DFT results

- Rh in Fm3̄m, No. 225, Ru_Rh-O_i pair, supercell of 108 sites, pair distance 4.20 Å, 1 shared host neighbour, O with 4 neighbouring Rh: r2SCAN meta-GGA d_min(O-Rh) 1.91 Å